DFT results

We ran GGA-PBEsol on In2Al3AsBi4 (R3m) (on the lattice of In2Al3AsSb4) and found that its computed VBM–CBM gap is 0.0 eV.
We ran EAM (force field) on Pt2PdCo3 (Amm2, orthorhombic) and found that its bulk modulus is 219 GPa.
When AlPSe (P2_1/m, monoclinic) is calculated with MS2, the harmonic average of the effective mass of holes over crystal directions is 0.938 m₀.
When Ba2CoB2O6 (R-3m) (+3.6% biaxial strain in the (0001) plane, other dimensions held) is calculated with GGA-PBEsol, the net magnetic moment μ is 0.3 Bohr magnetons per atom.
We ran SevenNet-l3i5+D3(BJ) (machine-learned potential) on ordered Ge0.5Si0.5O2 (Fdd2, orthorhombic) (+1.5% uniaxial deformation along [001]) and found that its atomic volume is 15 Å³ per atom.
We ran M08-HX on ordered MgSb0.5As1.5 (Cmc2_1, orthorhombic) and found that its computed minimum direct band gap is 3.550 eV.
We ran r²SCAN on Sc6P2SbAs3 (Cm) and found that its atomic volume is 21 Å³ per atom.
When Sn4WSe10 (R3m) is calculated with BEEF-vdW, the DOS within ~0.4 eV of EF is 0.296 states/eV per atom.